DFT results

crystal & space group & case & theory & remark & γ_surf [J/m2] \\
\hline
Sc2C & R-3m, No. 166 & (10-11) surface plane, film thickness 14.1 Å & DFT-LDA & doubtful: it includes the strain energy of another functional's geometry & 1.69 \\
CsS3 & P-1, No. 2 & (0 1 0) surface plane, film thickness 9.1 Å & HSE & - & 0.07 \\
Fe8Al2Si & C2/m, No. 12 & (0 0 1) surface plane, film thickness 5.3 Å & N12 & doubtful: it includes the strain energy of another functional's geometry & 2.90 \\
Sc2TiAs3 & I4/mmm, No. 139 & (1 1 0) surface plane, film thickness 5.3 Å & r²SCAN & - & 0.67 \\
CdHg2SeO6 & P-1, No. 2 & (0 0 1) surface plane, film thickness 13.9 Å & GGA-PBEsol & - & 0.25 \\
Rb2KOCl & Cmcm, No. 63 & (1 0 0) surface plane, film thickness 8.2 Å & r²SCAN & - & 0.34 \\
RhAgTe4 & P2/m, No. 10 & (1 0 0) surface plane, film thickness 15.4 Å & r²SCAN & - & 0.29 \\
TiVCrMn & P4mm & (110) surface, 4.1 Å film & HSE & doubtful: it includes the strain energy of another functional's geometry & 2.88 \\
CaTiN2 & Pmmn, No. 59 & (1 0 0) surface plane, film thickness 7.2 Å & optB88-vdW & doubtful: it includes the strain energy of another functional's geometry & 1.41 \\
TiSbTe & Immm, No. 71 & (0 0 1) surface plane, film thickness 12.9 Å & HSE & doubtful: it includes the strain energy of another functional's geometry & 1.52 \\
Mg5Sc4 & I4/mmm, No. 139 & (1 1 0) surface plane, film thickness 13.3 Å & HSE & doubtful: it includes the strain energy of another functional's geometry & 1.29 \\
Ba2MnO4 & I4/mmm, No. 139 & (1 0 0) surface plane, film thickness 9.8 Å & r²SCAN & not the ground state & 1.05 \\
K2CdSiTe4 & I-42m & (100) surface, 12.7 Å film & revTPSS & doubtful: it includes the strain energy of another functional's geometry & 0.17 \\
La2AgP2O & C2/m & (110) surface, 12.1 Å film & HISS+SOC & doubtful: it includes the strain energy of another functional's geometry & 1.11 \\
UPt & R-3m & (11-20) surface, 5.7 Å film & r²SCAN & doubtful & 1.09 \\
double perovskite La2NiPtO6 & - & (0 1 0) surface plane, film thickness 11.3 Å & r²SCAN & - & 1.48 \\